| Crystal | Space group | System | Method | Remark | Result | experiment |
|---|---|---|---|---|---|---|
| A-type lanthanum oxide | - | v(La), spin magnetic moments of 1 and 0 μB in charge states 0 and -1, respectively, metastable in charge state 0 | HISS | the same atoms are lower as another defect; the host also self-traps holes; such values missed their lab check | vertical emission energy for radiative capture of a hole by the defect in charge state -1 0.08 eV; E_opt (vertical), hole photoionization to the valence band from charge 0 2.55 eV | - |
| β-ZrF4(100) with one added ZrF4 unit | - | reaction Zr(C2H5)2* + F* + Zn(C2H5)2(g) → Zr(C2H5)3* + ZnF(C2H5)(g) at the added Zr atom (originally bonded to 6 F), 1.54 nm² cell | rev-vdW-DF2//r²SCAN+rVV10 | not checked against measurements | reaction energy ΔE for taking up the ligand 1.70 eV | - |
| gas-phase reaction MgF2 + H2O → MgF(OH) + HF | - | - | ωB97M-V//PBE0-D3(BJ) | not checked against measurements | molar enthalpy of reaction, Δ_rH_m, at 298 K 56.6 kJ/mol; Gibbs free energy of reaction at 298 K and 1 bar 53 kJ/mol; Gibbs free energy of reaction at 500 K and 1 bar 50 kJ/mol; Gibbs free energy of reaction at 700 K and 1 bar 47 kJ/mol | - |
| amorphous InGaZnO4 of low density (5.53 g/cm³) | - | In atom (neighbours O at 2.07, 2.14, 2.17 and 2.30 Å; H at 1.82 Å; nearest metal Ga at 2.96 Å; 1.82 Å from the defect) at an O vacancy holding one H (charge +1; as H on metal; the missing O was bonded to 2 In and 1 Ga; nearest metals In at 2.1 Å, In at 2.2 Å, Ga at 2.9 Å, Zn at 3.8 Å and Zn at 4.1 Å) | HSE06 ΔSCF on r²SCAN geometries | not checked against measurements; a learned potential made the glass; without the cell's charged background, about 0.2 eV higher per unit of positive charge | core-electron binding energy shift ΔCEBE of In 3d from the In mean in the defect-free film 0.60 eV | - |
| gaseous BCl2(Me-amd) | - | name: dichloro(N,N'-dimethylacetamidinato)borane | binary-encounter-Bethe (BEB) theory on Hartree-Fock orbitals with an ωB97M-V threshold | not checked against measurements | total cross section for ionization by electron impact at 70 eV 21.3 Å²; total cross section for ionization by electron impact at 100 eV 20.8 Å²; total cross section for ionization by electron impact at 200 eV 16.5 Å²; total cross section for ionization by electron impact at 500 eV 9.69 Å²; total cross section for ionization by electron impact at 1000 eV 5.87 Å² | - |
| silicon (100) surface in the 2×1 reconstruction with one chlorine atom bonded to each dimer atom | - | C atom (in CH3AlCl; bonded to 3 H and Al) of reacted AlMe2Cl (split into CH3AlCl2 (with Cl from the slab, with no bond to the surface) and CH3 (on Si)), adsorption density 0.85 nm⁻² | PBEsol ΔSCF on r²SCAN+rVV10 geometries | its lab check passed, but had no case like this; other products may be lower | C 1s BE (vs. E_vac of the adsorbate-free surface, one-point calibration to experiment) 289.10 eV | - |
| tBuNH2 adsorbed on bare cubic TaN(100), distorted | - | coverage 0.65 × 10¹⁴ cm⁻², molecular state | r²SCAN+rVV10 | the thin slab distorts; the surface is metastable, as it has a lower form | shortest N-Ta bond length between adsorbate and surface 2.31 Å; largest-magnitude change in C-N bond length on adsorption (signed) 0.028 Å | - |
| polar Pca2₁ Hf0.5Zr0.5O2 with cation-site fractions of 12.5% La and 12.5% Ta | - | 0 GPa, one Hf12Zr12La4Ta4O64 quasirandom supercell, spatially uniform +P to −P switching, tetragonal pathway | r²SCAN+rVV10 | not checked against measurements; the polar phase is strongly distorted | energy barrier for polarization reversal 24.4 meV per formula unit; total energy change on polarization reversal with the dopant configuration frozen -7.6 meV per formula unit; P_s along c (ΔP/2) 39.2 μC/cm2 | - |
| a free-standing (111) film of 5 cation layers cut from polar orthorhombic (Pca21) HfO2 | - | polar axis c, with 1 × (F⁻ added on the positive face and H⁺ added on the negative face) per 45 Å² cell | r²SCAN+rVV10 | not checked against measurements | average M–O_2c bond length on the negative polar face 2.00 Å; avg. O Bader charge (bound to 2 cations, negative polar face) -1.28 e; average M–O_3c bond length on the negative polar face 2.14 Å; avg. O Bader charge (bound to 3 cations, negative polar face) -1.33 e; average M–O_4c bond length on the negative polar face 2.17 Å; avg. O Bader charge (bound to 4 cations, negative polar face) -1.33 e | - |
| wurtzite gallium nitride | No. 186 | Fe(Ga) | hybrid DFT (HSE06) | less sure for a partly filled d or f shell; the host's gap may be too narrow; this method missed its lab check | trap level E_t − E_v (0/-) 2.72 eV; trap depth E_c − E_t (0/-) 0.49 eV | GaN (P63mc): defect level below the conduction band 0.5 eV (for Fe, acceptor-like trap, approximate), defect level below the conduction band 0.58 eV (for Fe, acceptor, Ga site, trap E3, DLTS activation energy) |
| hexagonal niobium disilicide | No. 180 | free-standing [2-1-10] nanowire (d = 0.48 nm), periodic Nb2Si4 cell of 6 atoms, current parallel to the wire, at 300 K | RPBE on rescaled r²SCAN geometries | not checked against measurements; partly reconstructed from the ideal cut; gapped, so only thermal carriers conduct and the value is very unsure | ballistic Landauer conductance 0.169 G₀; ballistic conductance per unit cross-sectional area 0.0705 ×10¹⁵ S/m²; (G_bal/A)/(G_bal/A)_bulk 0.199; electrical conductivity normalized to the bulk value for the same constant relaxation time 0.148 | - |
| bare AlN(10-10) | - | recoil ejection of N from the surface, kick 50° from the outward normal at a random open azimuth to the N atom, which has 3 N-Al bonds to the surface and is outermost, 0.93 nm² cell at 0 K | r²SCAN+rVV10 on r²SCAN geometries | not checked against measurements | neutral N removal energy at frozen geometry 9.05 eV | - |